Simulation summary

Calculations on the Σ9 (114)[1-10] symmetric tilt grain boundary in fcc Cu with DFT (PBEsol) (remark: the same calculation in r2SCAN missed its lab check; a lower structure may exist; may depend on the cell's size) yield a grain boundary energy of 0.683 J/m².